Computed values

- Ti5Ru4Ir [P4/mmm]: r²SCAN average Bader charge of Ti 1.47 e, average Bader charge of Ru -1.43 e, average Bader charge of Ir -1.63 e
- monoclinic KCoMoCl₆ [C2]: r2SCAN+U+rVV10 shifted to the HSE06 gap refractive index along the c axis at 589 nm 1.81, index of refraction for a-polarized light (589 nm) 1.86, refractive index n along [010] at λ = 589 nm 1.86
- double perovskite Ba₂DySbO₆: r²SCAN shear modulus 88.1 GPa, Young's modulus of elasticity 220 GPa, Poisson's ratio 0.25, D_calc 7.25 g/cm^3, bulk modulus 147 GPa, A^U 0.14 [experimental value: density = 7.259 g/cm³ (cubic)]
- orthorhombic K₂TiPoS₂ [Cmcm]: r2SCAN+rVV10 NN Ti–S separation 2.39 Å, NN Ti–Po separation 2.67 Å, NN K–S separation 3.22 Å